Calculated properties

According to r2SCAN meta-GGA, a substitutional Be impurity neighboring a substitutional Be impurity in cubic C (carbon) (Fd-3m, no. 227) (lowest-energy structure taken separately for each charge) has a relaxation volume ΔV$_{rel}$ of the 0 charge state of 6.3 Å3, a formation energy sensitivity to equibiaxial tensile strain in the (001) plane for the defect with charge 0, ∂E$_{form}$/∂ε of -316 meV/%, a strain derivative of the defect formation energy for uniaxial stress along [110] (tensile strain positive), charge state 0, minimum over defect orientations of -236 meV/% and a rate of change of the formation energy with uniaxial-stress tensile strain along [110], q = 0, highest value over orientations of -76 meV/%. According to optB88-vdW//rev-vdW-DF2, H transfer from adsorbed CH$_{2}$CCHC(CH$_{2}$)OH to the Ni/Si-terminated NiSi(010) surface (unit cell with b < a < c) to give CH$_{2}$CCHC(CH$_{2}$)O* and H* (remark: the same calculation in rev-vdW-DF2 missed its lab check) has an activation energy from the adsorbed reactant of 0.66 eV and a saddle-point energy with respect to the gaseous reactant of -2.73 eV. According to HSE06 hybrid DFT, C replacing O in cubic scandium oxide (remark: a charge may not be stable; the host's gap may be too narrow) has a double donor level (+2/+1) above E$_{v}$ of 3.03 eV and a double donor level (+2/+1) below E$_{c}$ of 2.68 eV. According to DFT (PBEsol), layered hexagonal (held flat) Al0.75Sc0.25N with C on 2.08% of the anion sites and O on 2.08% of the anion sites (fully relaxed, single Al$_{36}$Sc$_{12}$CN$_{46}$O SQS) (remark: not checked against measurements) has a relative energy with respect to the wurtzite phase of 77.1 meV per formula unit. According to DFT (PBEsol), C diffusion along the Σ11 (113)[1-10] symmetric tilt grain boundary in fcc Ir (remark: the same calculation in r2SCAN missed its lab check) has a carbon interstitial migration energy in the [1-10] direction of 1.26 eV and a carbon interstitial migration energy in the [33-2] direction of 1.39 eV. At the r2SCAN+rVV10 level, a ferroelectric o-phase (Pca21) Hf$_{0.5}$Zr$_{0.5}$O$_{2}$ (001) layer between two grounded Hf-terminated HfN (111) contacts (8 cation planes thick, ordered alloy, rock-salt HfN strained to fit the film, abrupt single-domain model, polarization counted from cubic fluorite, polarized from bottom to top, with one O moved from the film's outermost layer into the electrode at the top interface, one per 79 Å², neutral cell, planes counted from the interface that the polarization points away from) (remark: not checked against measurements; the electrode is strained by up to 5.3%; the film became distorted at an interface) shows a layer-resolved out-of-plane cation–anion polar shift (cation layer 2) of 0.25 angstrom, a layer-resolved out-of-plane cation–anion polar shift (cation layer 3) of 0.26 angstrom, a layer-resolved out-of-plane cation–anion polar shift (cation layer 4) of 0.27 angstrom, a layer-resolved out-of-plane cation–anion polar shift (cation layer 5) of 0.26 angstrom, a layer-resolved out-of-plane cation–anion polar shift (cation layer 6) of 0.26 angstrom and a layer-resolved out-of-plane cation–anion polar shift (cation layer 7) of 0.20 angstrom. At the r2SCAN meta-GGA level, an O atom (neighbours In at 2.07 Å (which has 5 O), In at 2.19 Å (5 O), In at 2.29 Å (5 O), In at 2.43 Å (6 O); 3.05 Å from the defect) at an O vacancy with one H 3.1 Å away (charge -1; as H on metal; the missing O was bonded to 4 In; the metals nearest to the vacant site are In at 1.7 Å, In at 1.9 Å, In at 2.2 Å, In at 3.1 Å and In at 3.7 Å) in amorphous In-Ga-Zn oxide (In:Ga:Zn = 10:1:1) (remark: such values missed their lab check; a learned potential made the glass; it may ionize in a larger cell; metals trap two of the electrons, and in HSE06 such forms are almost never as stable as charge +1) shows a ¹⁷O QCC (C_Q) of 2.79 MHz and a quadrupolar asymmetry parameter η$_{Q}$ of 0.64. At the DFT (PBEsol) level, monoclinic P21/c ZrO$_{2}$ with 6.25% cation-site Nd doping and 1.56% of O sites vacant for charge compensation (polar-phase (001) in-plane lattice, ε$_{∥}$ = -2%, this phase in its lowest-energy epitaxial orientation, single quasirandom Zr$_{30}$Nd$_{2}$O$_{63}$ supercell) (remark: not checked against measurements) shows an average clamped static dielectric constant of 20.1, a clamped static out-of-plane κ for the long axis along the film normal and the 2-fold axis in the film plane of 17.1, a mean optical dielectric constant of 5.30, a smallest eigenvalue of the static ε$_{r}$ tensor at zero strain change of 16.9, an intermediate principal static dielectric constant (strain-clamped) of 20.9 and a largest principal static ε$_{r}$ at constant strain of 22.3. According to r2SCAN+rVV10//rev-vdW-DF2, the reaction Rh(EtCp)(cod)* → Rh(cod)* + (EtCp)* on Rh(111) precovered with 5.7 NH per nm² (1.57 nm² cell, cod: 1,5-cyclooctadiene) (remark: the same calculation in rev-vdW-DF2 missed its lab check on clean surfaces' barriers; any barrier to entering the layer is left out; the saddle is mainly another motion than the bond's breaking; the slab's lower magnetic state isn't used) has a saddle-point energy with respect to the gaseous reactant of -0.18 eV. According to BEEF-vdW on rev-vdW-DF2 geometries, an ordered monolayer of the carboxylic acid C13H23F3O2 (R-COOH → RCOO* + H*, R = 12,12,12-trifluorododecyl, H* on a surface anion) on bare (-111) surface of the monoclinic polymorph of ZrO$_{2}$ (2.25 × 10¹⁴ molecules/cm², 1 per cell) (remark: not checked against measurements) has an energy change per molecule on reaction of the gas with the uncoated surface (negative if energy is released) of -2.79 eV. According to r2SCAN+rVV10, a 6-atom Pt cluster on W(110), with half a layer of O in threefold hollows (2×1) (lowest form found, unreacted with the surface) (remark: this method missed its lab check; a larger cell may hold a lower, longer shape; rests on an intact structure that is metastable against reacting with the surface; the flat form isn't level) has an E$_{b}$/n relative to isolated adatoms (positive = attractive) of -0.40 eV, an E$_{detach}$ (one atom to an isolated adatom) of -0.14 eV, an energy per metal atom referenced to the bulk phase of the metal of 0.71 eV, an E$_{b}$ = (E$_{slab}$ + n E$_{atom}$ − E$_{cluster}$/slab)/n of 5.40 eV, a dissociation energy into adsorbed 4-atom and 2-atom clusters of -1.24 eV and a dissociation energy into adsorbed 3-atom and 3-atom clusters of -3.46 eV. According to DFT-LDA, polar orthorhombic (Pca21) Hf0.5Zr0.5O2 with Zn on 3.12% of the cation sites and compensating vacancies on 1.56% of the O sites ((111) film at +2% biaxial strain, one quasi-random Zr16Hf15ZnO63 cell, single domain, axis 1 the long one and 3 along the polarization as counted from fluorite) (remark: not checked against measurements) has a piezoelectric tensor element e33 of -1.17 C m⁻², a piezoelectric tensor element e31 of -1.44 C m⁻², a piezoelectric tensor element e32 of -1.60 C m⁻², a piezoelectric tensor element e15 of -0.15 C m⁻² and a piezoelectric tensor element e24 of 0.86 C m⁻². According to r2SCAN meta-GGA, F in an interstitial position neighboring F in an interstitial position in wurtzite gallium nitride (P6$_{3}$mc, no. 186) (charge -2, Cs symmetry, local vibrational mode: the highest of 3 found about its light atoms, shared by the defect's F and F, in a phonon gap) (remark: its lab check passed, but had no case like this) has a harmonic frequency ω of 481 cm⁻¹ and a harmonic vibrational frequency (72-site supercell, single k-point) of 469 cm⁻¹. According to HSE06 hybrid DFT, an O atom (bonded to 2 Ge at 1.76 Å with an angle of 136°; 3.5 Å from the defect's centre; 0.9 Å into the amorphous GeO2 from the interface) at a Ge dangling bond (backed by three Ge) (charge 0; spin moment 1 μB; 1.5 Å into the Ge from the interface) in a stack of GeO$_{2}$ on (001) germanium (remark: one small model of the interface) has an IAO-derived net atomic charge q(O) in the ground state of -0.83 e. According to a collision-limit estimate on ωB97M(2)//PBE0-D3(BJ), the gas-phase reaction Fe(C5Me5)2 → Fe(C5Me5) + C5Me5 (remark: not checked against measurements; the functionals disagree widely; far from the other functionals) has an upper-limit estimate of log10(k$_{∞}$ / s⁻¹) at T = 200 °C of -48.5, an upper-limit estimate of log10(k$_{∞}$ / s⁻¹) at T = 300 °C of -36.0 and an upper-limit estimate of log10(k$_{∞}$ / s⁻¹) at T = 400 °C of -27.2. At the r2SCAN+rVV10 level, the reaction Si-N + CH3OH → Si-OCH3 + H-N of one molecule with one Si-N bond in Si$_{2}$N$_{2}$O in the amorphous state (one site selected as typical, initial bond length 1.75 Å, attacked Si linked to 1 O and 3 N, leaving-group N to 3 Si at 87° and 134° to the bond being broken) (remark: a learned potential made the glass; other bonds change too; the attacked bond doesn't fully break) shows a ZPE correction to the barrier measured from the separated reactants (free gas and empty glass) of -0.01 eV and a ZPE(products) − ZPE(free reactant molecule) − ZPE(empty glass) of 0.11 eV. At the RPBE + transition-state theory with a kT/h prefactor level, an O vacancy near the interface of SiO2 on Si(001) (0.1 Å into the Si from interface 1, total charge 0, reaction: Si-Si + HF → Si-F + H-Si) (remark: one path at one site in one model; not checked against measurements) shows a decadic logarithm of the forward rate constant in 1/s, corrected for zero-point energy, at 125 °C of -6.3, a decadic logarithm of the forward rate constant in 1/s, corrected for zero-point energy, at 400 °C of 1.8, a decadic logarithm of the ZPVE-corrected rate constant of the reverse reaction in s⁻¹ at 125 °C of -7.2 and a decadic logarithm of the ZPVE-corrected rate constant of the reverse reaction in s⁻¹ at 400 °C of 1.2. At the HSE06 on r2SCAN geometries level, Si-rich a-SiN:H (13% H) containing one added Co atom (q = +2 e, Fermi level in mid-gap, arithmetic mean over the global-minimum sites of the cells) (remark: not checked against measurements; the glass is a bond-switching model; charge or spin leaves the guest in some cells; the glass settled further in some cells; this method may prefer other sites) shows a solution energy relative to a free Co atom of -0.59 eV. At the ωB97M-V//r2SCAN+rVV10 level, the reaction Al(NH2)3* → Al vacancy + Al(NH2)3(g) at a top Al atom (originally bonded to 3 F and 3 O) on fluorinated (0001)-oriented alpha-phase Al$_{2}$O$_{3}$, fluorine areal density 10.2×10¹⁴ cm⁻² (reconstructed surface, 1.37 nm² cell) (remark: not checked against measurements; the surface has many rebuilt forms, and lower ones may exist) shows a desorption energy of the etching product of 6.61 eV. According to BEEF-vdW on rescaled rev-vdW-DF2 geometries, the Zr_Ni defect at a site 2.0 Å under the (111) surface of ferromagnetically ordered Ni (remark: the same calculation in rev-vdW-DF2 missed its lab check on pure metals) has a reaction energy for substituting Zr for Ni, consuming solid Zr and forming ferromagnetic solid Ni of -1.20 eV and a segregation energy relative to the equivalent site 4.0 Å below the surface (negative if this site is favored) of -0.33 eV. At the HSE06 hybrid DFT level, an Al atom (bonded to 5 O at 1.75 to 1.96 Å; bonded to the added O; 2.8 Å into the amorphous Al2SiO5 from the interface at the Ga face (0001) of GaN) at a Ga dangling bond (backed by three N) with added OH (charge 0; 0.2 Å into the amorphous Al2SiO5 from the interface at the Ga face (0001) of GaN) in a stack of GaN(0001)–Al$_{2}$SiO$_{5}$ interface structure (remark: one small model of the interface) shows an IAO-derived net atomic charge q(Al) in the ground state of 1.32 e. At the HSE06 on r2SCAN geometries level, an O atom (bonded to 1 In and 3 Zn; 3.77 Å from the defect) at interstitial H (charge +1; as a hydroxyl; nearest metals Zn at 2.3 Å, Zn at 2.4 Å, Zn at 2.5 Å, Ga at 2.8 Å and Zn at 2.8 Å) in amorphous In-Ga-Zn-O (In:Ga:Zn = 1:3:6) (remark: such values missed their lab check; a learned potential made the glass) shows a ¹⁷O QCC (C_Q) of 4.73 MHz. According to r2SCAN meta-GGA, an O atom (bonded to 2 Ga and 1 Zn; 3.91 Å from the defect) at an O vacancy (charge +2; the missing O was bonded to 3 Zn; nearest metals Zn at 2.1 Å, Zn at 2.7 Å, Zn at 2.7 Å, Ga at 3.2 Å and Zn at 3.3 Å) in amorphous Ga-Zn oxide (Ga:Zn = 1:2) (remark: not checked against measurements; a learned potential made the glass; includes a lasting rearrangement of the glass; without the cell's charged background, about 0.2 eV higher per unit of positive charge; with the core hole its sign may differ) has an O 1s binding energy shift in the initial-state approximation, relative to the O mean in the pristine film of -0.05 eV and an initial-state oxygen 1s core-electron binding energy minus that of the same atom without the defect of -0.03 eV. At the r2SCAN+rVV10 level, a gain peak (mostly the O-H stretch of hydrogen-bonded OH bonded to two Hf) in the infrared difference spectrum (after less before, reacting groups only, field normal to the surface, 20 cm-1 line width) of the step O-H* + O-MoO2Cl* → (O)2MoO2* + HCl (earlier: MoO2Cl2 binds at O-H and loses Cl as HCl) on hydroxylated monoclinic HfO2(001), with 7.6 bridging OH per nm² (1.1 nm² cell) (remark: such values missed their lab check in r2SCAN+rVV10; the product may have lower forms) shows a harmonic frequency ω of 3006 cm⁻¹. According to HISS, two H trapped at one O vacancy in amorphous Ga$_{2}$O$_{3}$ (remark: a learned potential made the glass; not checked against measurements) has a standard deviation σ among sites of the smallest one-hop energy barrier for converting two metal-bonded hydrogen atoms into one metal-bonded hydrogen atom and a hydroxyl at charge 0 of 0.33 eV. According to optB88-vdW//rev-vdW-DF2, the reaction Mo(cyclo[CCHCHCHCH])(Cp)* → Mo(Cp)* + cyclo[CCHCHCHCH]* on Si-terminated hexagonal MoSi2(10-11) (remark: this method puts whole depositions too far uphill) has an energy of reaction with all species adsorbed separately of -0.34 eV. According to RPBE-D3//r2SCAN+rVV10, bare 4H-SiC(11-20) with adsorbed WF$_{6}$ (molecular adsorption, coverage 0.93 nm⁻²) (remark: the same calculation in r2SCAN+rVV10 missed its lab check; partly dissociated, with a bond stretched by over 18%; the gap nearly closes, so it's sensitive to the cell and method; at best metastable, as a reacted form is lower in r2SCAN+rVV10) has an energy of adsorption, negative when adsorption is favorable of -2.14 eV. According to rev-vdW-DF2//r2SCAN+rVV10, the reaction 1/2 Cl2(g) → Cl(surface) on initially bare Pd(100), after adsorbing 0.8 Cl per nm² (1.21 nm² cell) (remark: r2SCAN+rVV10 missed its lab check; its electronic state is in doubt; r2SCAN+rVV10's magnetism here may be an artefact) has an avg. reaction energy, zero to current coverage of -2.09 eV. At the HSE06 on r2SCAN geometries level, an O atom (bonded to 2 In and 1 Zn; 3.57 Å from the defect) at an O vacancy holding one H (charge +1; as H on metal; the missing O was bonded to 2 In and 2 Zn; nearest metals Zn at 1.9 Å, In at 2.1 Å, In at 2.2 Å, Zn at 2.3 Å and Zn at 3.0 Å) in amorphous oxide of In and Zn in the atomic ratio 1:1 (remark: such values missed their lab check; a learned potential made the glass) shows a ¹⁷O QCC (C_Q) of 5.01 MHz. According to HSE06 hybrid DFT, interstitial H near the interface of Al2O3 on Ge(001) (0.9 Å into the amorphous Al2O3 from interface 1, the upper (001) face of Ge against Al2O3, bonded to 1 O at charge +1, bonded to 1 O at charge -1) (remark: one site in one model) has a total spin magnetisation in charge state +1 of 0.00 μ_B, a nearest-neighbor distance of the H atom, to O, charge state +1 of 0.989 angstrom and an atomic charge of H in the intrinsic atomic orbital basis, charge state +1 of 0.39 e. At the HSE06 hybrid DFT level, Ga on Hf's site near the interface of amorphous HfO2 on amorphous InGa3Zn2O8 (1.7 Å into the amorphous HfO2 from interface 1, at a site bonded to 5 O) (remark: one site in one model) shows a total spin magnetisation in charge state -1 of 0.00 μ_B, a nearest-neighbor distance of the Ga atom, to O, charge state -1 of 1.887 angstrom and an atomic charge of Ga in the intrinsic atomic orbital basis, charge state -1 of 1.08 e. At the r2SCAN meta-GGA level, N in an interstitial position in hexagonal TaSi$_{2}$ (tantalum disilicide) (P6$_{2}$22, no. 180) (N incorporated from NH$_{3}$ with loss of H$_{2}$, at its preferred site coordinated to 2 Si and 1 Ta) (remark: not checked against measurements) shows a solution energy without ZPE correction of 2.76 eV and a ZPE-corrected solution energy of 2.36 eV.